formula & symmetry & case & theory & bandgap from single-shot GW on top of HSE06 [eV] & smallest direct QP gap between same-spin bands from one-shot GW on HSE06 [eV] & CBM exchange splitting (G0W0, HSE06 starting point) [eV] & valence band edge spin splitting (HSE06+G0W0) [eV] & expt. \\
\hline
Fe2GeO4 & #227 & start: HSE06 & G₀W₀@HSE06 & 2.54 & 2.57 & 0.00 & 0.00 & optical gap 2.3 eV (spinel, single crystal, approximate, optical absorption edge) \\
FeMo3O6 & #7 & start: HSE06 & G₀W₀@HSE06 & 1.57 & 1.61 & 1.09 & 0.17 & - \\
MnO3Po & #62 & start: HSE06 & G₀W₀@HSE06 & 3.86 & 4.02 & 0.00 & 0.00 & - \\
Zn7FeScO10 & R3m & start: HSE06 & G₀W₀@HSE06 & 3.79 & 3.84 & 0.00 & 0.00 & - \\
Mn3O4V & #65 & start: HSE06 & G₀W₀@HSE06 & 2.43 & 2.59 & 0.00 & 0.00 & - \\
CoMnO4Zn2 & #6 & start: HSE06 & G₀W₀@HSE06 & 1.84 & 2.04 & 0.14 & 1.24 & - \\